First-principles data

Hf2Pd3In (space group P-3m1), Al(In) defect, 1 in 6 / PBEsol+DMFT / largest lasting moment of a d shell in the paramagnet: 0.024 μB / largest instantaneous moment of a d shell: 0.827 μB
ScCoP (space group Pnma) / PBEsol+DMFT / largest lasting moment of a d shell in the paramagnet: 0.213 μB / largest instantaneous moment of a d shell: 1.397 μB / mass enhancement of the quasiparticles: 1.292
BaCrNiAs2 (space group I-4m2), Cr(Ni)^{×} defect, 25-atom cell / PBEsol+DMFT / largest lasting moment of a d shell in the paramagnet: 3.140 μB / largest instantaneous moment of a d shell: 3.518 μB
WPt6Ni (space group P4/mmm) / PBEsol+DMFT / largest lasting moment of a d shell in the paramagnet: 0.753 μB / largest instantaneous moment of a d shell: 1.047 μB